We ran r²SCAN on DyPdPb (P-62m, no. 189) and found that its unscreened free-electron (Drude) plasma energy is 3.10 eV, its minimum unscreened ħω_p over polarizations is 1.76 eV, its energy of the lowest-lying plasmon is 13.23 eV, its plasmonic figure of merit −ε′/ε″ at 633 nm is 0.05, its solar absorptivity of the opaque material is 44 % and its luminous transmittance T_lum for a 10 nm thin film is 27 %.
We ran r²SCAN+rVV10 shifted to the HSE06 gap on Cs2KSr2Cl7 (I4/mmm, no. 139) and found that its ordinary index no at 589 nm (E ⊥ c) is 1.59 and its nc(589 nm) is 1.60.
When CsLi2TeCl (I4mm, no. 107) is calculated with r²SCAN with spin–orbit coupling, the VB spin splitting is 0.00 meV and the magnitude of the conduction-band spin splitting is 0.00 meV.
We ran r²SCAN on Sr5Ga2Sb (I4/mcm, no. 140) and found that its total DOS at the Fermi energy calculated with SOC is 0.38 per eV per atom.
We ran r²SCAN on Ca3Zr2NbN6 (C2/m, no. 12) and found that its Nb quadrupolar coupling constant CQ (absolute value) is 2.29 MHz and its Nb NQR frequency ν_NQR (highest line) is 0.370 MHz.
When Y2MgF8 (C2/m, no. 12) is calculated with r²SCAN, the shear modulus μ is 42.3 GPa, the elastic modulus (E) is 111 GPa, the Poisson's ratio (μ) is 0.31, the volumetric mass density is 4.14 g cm⁻³, the inverse volume compressibility is 94.4 GPa and the Ranganathan–Ostoja-Starzewski anisotropy index is 3.4.
We ran r²SCAN on CePt2Si2 (P4/nmm, no. 129) and found that its ρλ product along the least favorable axis is 28.2 ×10⁻¹⁶ Ω m².
When Ni2SbSe3 (R-3m, no. 166) is calculated with r²SCAN+rVV10, the ρλ product along the least favorable axis is 25.2 ×10⁻¹⁶ Ω m².
When ZrTiRu (P4/nmm, no. 129) is calculated with r²SCAN, the σ_abs/V for a small spherical nanoparticle in water at λ = 400–700 nm is 10 μm²/μm³ and the σ_abs/V for a small spherical nanoparticle in water at λ = 700–1350 nm is 4.5 μm²/μm³.
When PrAlO3 (praseodymium aluminate) (Pm-3m, no. 221) is calculated with r²SCAN, the ΔEf is -3.54 eV/atom.
When AcBiV2O8 (I-4m2, no. 119) is calculated with r²SCAN, the r2SCAN gap without SOC is 3.59 eV.
We ran r²SCAN on TiTaAlC (P63mc, no. 186) and found that its wavelength of the reflectance dip is 490 nm and its dip reflectivity R_dip is 41 %.